DFT results

Calculations on Ag₂TaNbTe₅ in C2/m with r2SCAN+rVV10 yield a volume of 25.5 Å³ per atom.

Calculations on Tl2Sb2SeS3 in P-1 with r²SCAN yield a volume of 29.7 Å³ per atom.

Calculations on BaMnTaN₃ in Pna2₁ with r²SCAN yield a volume of 16.2 Å³ per atom.

Calculations on HoCdMnScO₆ in P1̄ with r2SCAN+U (remark: 4f moments left out) yield a largest atomic moment of 2.62 μB, a magnetisation of 0.00 T and a lead of parallel spins over the best other order of -3 meV per magnetic atom.

Calculations on CsAgI₂ in C2/c with r²SCAN yield a calculated band gap of 2.98 eV.

With r2SCAN+U, we obtain for Ni₃SiO₅ in R3̄ a density of 4.41 g/cm³ and an energy above competing phases of 144 meV/atom.

Calculations on NaBeNi4Al6O18 in P21/m with r²SCAN yield a lead of parallel spins over the best other order of -42.8 meV per magnetic atom.

With r²SCAN, we obtain for Mg₂AuF₆ in P4₂/mnm a calculated band gap of 0.94 eV.

Calculations on Lu5B9O21 in P2/c with r²SCAN yield an energy of formation of -3.06 eV per atom.

With r2SCAN+U, we obtain for Cu₃Re₄O₁₂ in Im3̄ a calculated band gap of 0.00 eV.

With GGA-PBEsol, we obtain for the TiVAs₂ (101) surface in P2₁/m a surface energy of 1.50 J/m².

Calculations on SrCuGaN₂ in P3m1 with r²SCAN yield a net moment of 0.00 μB per atom.

With HSE, we obtain for CaMg₄Te₅ in I4/mmm a calculated band gap of 1.21 eV.

With r2SCAN+rVV10, we obtain for W₃RhP₂ in I4̄m2 (non-spin-polarized) a volume of 14.6 Å³ per atom.

With r²SCAN, we obtain for the V₃PdAu₂ (310) surface in Pmmn a work function of 4.45 eV.

Calculations on the β-LiGaO₂ (110) surface with r²SCAN (remark: may be polar) yield a surface energy of 1.57 J/m².

With r²SCAN, we obtain for MnTcO₄ in P2/c an energy of formation of -1.82 eV per atom.

Calculations on Ag₂HfIrO₅ in C2/m with r²SCAN yield an energy of formation of -1.44 eV per atom.

Calculations on PmScSiO5 in C2/c with r2SCAN+rVV10 (remark: 4f moments left out) yield a net moment of 0.00 μB per atom.

Calculations on LuSc₃C₃ in R3c with GGA-PBEsol yield a bulk modulus of 117 GPa.

Calculations on Zn₃CoTe₅ in P2₁ with r2SCAN+rVV10 yield a largest atomic moment of 2.27 μB, a magnetisation of 0.01 T, a size of the spin polarisation at Fermi level of 92 % and a lead of parallel spins over the best other order of -62 meV per magnetic atom.

Calculations on VCu₂Bi in Pmm2 with r2SCAN+rVV10 yield a volume of 16.9 Å³ per atom.

Calculations on Co₂Sb₂Se₅ in Pmn2₁ with r2SCAN+rVV10 yield a volume of 21.2 Å³ per atom.

Calculations on In₂SnO₄ in P2₁/c with r2SCAN+rVV10 yield an energy of formation of -1.74 eV per atom.

Calculations on GaMo₃O₆ in C2/m with r²SCAN yield a volume of 13.9 Å³ per atom.

With HSE06+D3, we obtain for Ga₃CrTe₆ in P3̄1m a calculated band gap of 0.53 eV.

With r²SCAN, we obtain for HoNiPb₅ in Cmcm an energy of formation of -0.17 eV per atom.

Calculations on Ta₂BeC in P6₃/mmc with r²SCAN yield a density of 12.19 g/cm³, an energy above competing phases of 225 meV/atom, a cohesive energy of 7.17 eV/atom and a states at Fermi level of 0.23 per eV per atom.

With HSE, we obtain for K₈MnGa₇O₁₆(OH)₄ in P1 a calculated band gap of 1.82 eV.

With r2SCAN+rVV10, we obtain for Ru₃Se₅F₂ in P2₁ a density of 7.34 g/cm³, an energy above competing phases of 51 meV/atom and a cohesive energy of 4.38 eV/atom.

Calculations on ZrGe₃ in Cmcm with r²SCAN yield an energy of formation of -0.31 eV per atom.

Calculations on Li₂Sc₂TiGa₂H₄ in I4/mmm with r²SCAN yield a shear modulus of 49 GPa and a Young's modulus of 115 GPa.